KAg4AsO4 (F-43m) by r²SCAN → magnetic moment per atom 0.00 μB/atom